Crystal	Space group	Case	Theory	Result	experiment
thortveitite-type indium germanate	-	uniaxial strain ε = +0.8% along [100]	PBE	m_h* (harmonic average over directions) 1.127 m_e; energy relative to the unstrained structure 0.273 meV/atom; longitudinal stress in uniaxial tension (+) or compression (−) 0.976 GPa	-
fluorite cadmium fluoride	-	-	revTPSS	calculated VBM–CBM gap 3.16 eV	band gap 8.0 eV (cubic fluorite)
nickel phosphorus triselenide	R3	(0001) biaxial strain, ε = -1.5%	r2SCAN+rVV10	m_h* (harmonic average over directions) 1.093 m_e; largest atomic spin magnetic moment 1.273 μ_B; energy relative to the unstrained structure 5.170 meV/atom; half-trace of the in-plane stress tensor (compression negative) -2.557 GPa	-
In2GaAlO6	Cm	(001) biaxial strain, ε = -1%	MACE-MPA-0+D3(BJ) (machine-learned potential)	energy relative to the unstrained structure 1.477 meV/atom; half-trace of the in-plane stress tensor (compression negative) -2.053 GPa	-